First-principles data

With CCSD(T)//ωB97X-D3(BJ), we obtain for the gas-phase ion-pair formation e⁻ + InMe2I → InMe2⁺ + I⁻ + e⁻ (remark: not checked against measurements) a thermochemical threshold energy at 0 K of 6.07 eV.
Calculations on an oxygen divacancy (Va_O–Va_O) in hafnon (HfSiO4) (charge +1, spin 1/2, about C2v symmetry, nucleus: Si with 4 O at 1.62 to 1.65 Å, 5.43 Å from the atom with the most spin, mean of 2 alike) with PBEsol on HSE06 geometries (remark: the isotropic part lacks core polarization) yield an isotropic ²⁹Si hyperfine coupling a of -13.4 MHz and an axial ²⁹Si hyperfine coupling b (A∥ = a + 2b) of -0.47 MHz.